First-principles data

compound, symmetry, system, functional, ΔV/V [%]
InAg3Eu4As4, P-6m2, at 1 GPa, LDA, -1.677
AuScH2F2, R3m, at 1.5 GPa, PBE+D3(BJ), -4.287
MoSi2-type Ni2Ta, -, at 5 GPa, PBEsol, -2.012
ZnMgO2, P3m1, at 5 GPa, PBE, -3.716
K2ClBr, P4/mmm, at 1.5 GPa, PBE, -7.977
NaRbO, P4/nmm, at 6 GPa, PBEsol, -18.89
K2SrH2Br2, P4/mmm, at 8 GPa, r²SCAN+D3(BJ), -26.11
D022 Al3Ti, -, at 4.5 GPa, PBEsol, -3.675